According to LDA+U, trigonal PbMnWO6 (space group P312) (90° magnetic spiral) has a magnetic moment of 0.0 μB per atom.

At the LDA level, tetragonal Hf4FeZn3 (space group P4/mmm) (ferromagnetic (001) sheets with alternating magnetization) shows a magnetic moment of 0.0 μB per atom.

According to SOGGA11, hexagonal VTe2 (space group P6_3mc) has a magnetic moment of 0.1 μB per atom.

According to PBEsol, orthorhombic Nb2MnIr3 (space group Cmmm) (120° magnetic spiral) has a magnetic moment of 0.0 μB per atom.